Calculated properties

When orthorhombic NiSi (Pnma) (-1% uniaxial strain along [100]) is calculated with HSE, the theoretical Eg is 0.00 eV. Measurements on unstrained NiSi (Pnma) find a band gap of 0 eV (metallic, no gap). We ran PBE0 on Ba4Cd2Bi3As (Cm) and found that its theoretical Eg is 0.94 eV. When Na2TaBiO6 (R3) (-0.8% biaxial strain in the (0001) plane) is calculated with HSE, the theoretical Eg is 2.83 eV. When BeSe (P-3m1) is calculated with LDA, the theoretical Eg is 2.78 eV. In the lab, BeSe (F-43m) shows a band gap of 4.2 eV. When LaNaS2 (R3m) is calculated with vdW-DF2, the theoretical Eg is 2.58 eV. When cubic TiS2 (Fd-3m) is calculated with HSE, the theoretical Eg is 0.25 eV. In the lab, TiS2 (C6 (CdI2 type), P-3m1) shows an optical gap of 0.7 eV (298 K, near-stoichiometric, slightly Ti-rich). When Zr2AgAl (Pmm2) is calculated with r²SCAN, the theoretical Eg is 0.00 eV. We ran HSE on AgIrS2 (R-3m) (on the lattice of AuIrS2) and found that its theoretical Eg is 1.96 eV. We ran r²SCAN on K3Na6As2P (Immm) (+1.5% biaxial strain in the (010) plane) and found that its theoretical Eg is 1.22 eV. We ran HSE on TaMo4CN4 (P3m1) and found that its theoretical Eg is 0.00 eV. When NbMoSi (P-62m) is calculated with LDA (VWN), the theoretical Eg is 0.00 eV. When CsKWO2F4 (Cm) is calculated with ωB97X, the theoretical Eg is 9.87 eV.